First-principles data

Crystal; Symmetry; Method; Shear elastic modulus [GPa]; Young's modulus E [GPa]
Tl2CdGeTe4; I-42m; DFT-r2SCAN; 11; 29